DFT results

With DFT-PBEsol, we obtain for cubic Nb3Se (Pm-3n) a mean atomic volume of 16 Å³/atom.
Calculations on a (100) film of Pd4AgSn (thickness: approx. 8 Å, indexing: ordered cell, substitution: Cu for outermost Pd) with HSE12 yield a calculated bandgap of 0.0 eV.